Simulation summary

We ran r2SCAN on rhombohedral CuPt2Co (space group R-3m, #166) and found that its interband imaginary permittivity ε″ at 0.5 eV is 73, its interband imaginary permittivity ε″ at 0.75 eV is 50, its interband imaginary permittivity ε″ at 1 eV is 39, its interband imaginary permittivity ε″ at 1.25 eV is 32, its interband imaginary permittivity ε″ at 1.5 eV is 27 and its interband imaginary permittivity ε″ at 2 eV is 18.

We ran r2SCAN on orthorhombic In3LaCa2 (space group Cmmm, #65) and found that its interband imaginary permittivity ε″ at 0.5 eV is 65, its interband imaginary permittivity ε″ at 0.75 eV is 34, its interband imaginary permittivity ε″ at 1 eV is 27, its interband imaginary permittivity ε″ at 1.25 eV is 25, its interband imaginary permittivity ε″ at 1.5 eV is 24 and its interband imaginary permittivity ε″ at 2 eV is 20.

We ran r2SCAN on monoclinic Al3Ni2La2 (space group C2/m, #12) and found that its interband imaginary permittivity ε″ at 0.5 eV is 77, its interband imaginary permittivity ε″ at 0.75 eV is 52, its interband imaginary permittivity ε″ at 1 eV is 37, its interband imaginary permittivity ε″ at 1.25 eV is 26, its interband imaginary permittivity ε″ at 1.5 eV is 20 and its interband imaginary permittivity ε″ at 2 eV is 20.

We ran r2SCAN on BaRhAsF (space group P4/nmm) and found that its interband imaginary permittivity ε″ at 0.5 eV is 6.3, its interband imaginary permittivity ε″ at 0.75 eV is 8.9, its interband imaginary permittivity ε″ at 1 eV is 4.8, its interband imaginary permittivity ε″ at 1.25 eV is 2.3, its interband imaginary permittivity ε″ at 1.5 eV is 1.9 and its interband imaginary permittivity ε″ at 2 eV is 7.1.

We ran r2SCAN on tetragonal In3Pd4Sr2Ge (space group P-4m2, #115) and found that its interband imaginary permittivity ε″ at 0.5 eV is 93, its interband imaginary permittivity ε″ at 0.75 eV is 58, its interband imaginary permittivity ε″ at 1 eV is 43, its interband imaginary permittivity ε″ at 1.25 eV is 27, its interband imaginary permittivity ε″ at 1.5 eV is 19 and its interband imaginary permittivity ε″ at 2 eV is 8.2.

When Sc3Ag4Ge2 (space group P-62m) is calculated with r2SCAN, the interband imaginary permittivity ε″ at 0.5 eV is 21, the interband imaginary permittivity ε″ at 0.75 eV is 25, the interband imaginary permittivity ε″ at 1 eV is 18, the interband imaginary permittivity ε″ at 1.25 eV is 15, the interband imaginary permittivity ε″ at 1.5 eV is 19 and the interband imaginary permittivity ε″ at 2 eV is 21.

When NbPtGa2 (space group P4/mmm) is calculated with r2SCAN, the interband imaginary permittivity ε″ at 3 eV is 15 and the interband imaginary permittivity ε″ at 5 eV is 14.

When cubic SnNiCoSc (space group F-43m, #216) is calculated with r2SCAN, the interband imaginary permittivity ε″ at 3 eV is 13 and the interband imaginary permittivity ε″ at 5 eV is 9.1.